Computed values

| Formula | Symmetry | System | Functional | Net moment [μB per atom] |
|---|---|---|---|---|
| RuCo | R-3m | lattice parameters set to RuIr values | DFT (PBEsol) | 0.81 |